{"formula": "Sn2ZrHfO8", "sg": "P222", "xc": "SevenNet-0 (machine-learned potential)", "volume [Å3/atom]": 11.7}